Computed values

At the r2SCAN meta-GGA level, wolframite-type magnesium molybdate (P2/c) shows a Vox vs. Mg of 3.32 V, a reduction limit V_red (vs. Mg) of 1.65 V, a first-step Mg extraction capacity of 291 mAh/g, a Mg capacity of the first reduction step of 291 mAh/g and a width of the stable potential window against magnesium of 1.66 V.